DFT results

Formula  Symmetry  Method  Ordinary index n<sub>o</sub> at 589 nm (E ⊥ c)  n<sub>c</sub>(589 nm)
MoO(AsO<sub>4</sub>)  P4/n, #85  r2SCAN+U+rVV10 shifted to the HSE06 gap  2.22  2.28